SrPdIn2Ga2 (space group Cmc21)
functional: HSE06
average volume per atom: 22.5 Å³/atom

BaTiAs2O8 (space group P-3), neutral antisite Ti on the As sublattice (TiAs), 36 atoms per supercell
functional: r²SCAN
average outward breathing displacement of the defect's nearest neighbours: 0.121 Å
greatest distance moved by any host atom: 0.188 Å

GaAl5N3P3 (space group P3m1)
functional: PBEsol0
remark: doubtful: the cell isn't fully relaxed
computed max. energy gap near E_F: 0.890 eV
computed ε(lowest unoccupied) − ε(highest occupied): 0.890 eV

ScPt2 (space group Fddd), Ni incorporated on the Pt sublattice (NiPt) (next to 6 Pt and 6 Sc), sublattice concentration 1/16
functional: HSE06
electronic DOS in a window of about ±0.4 eV centered on the Fermi energy: 0.283 states/eV per atom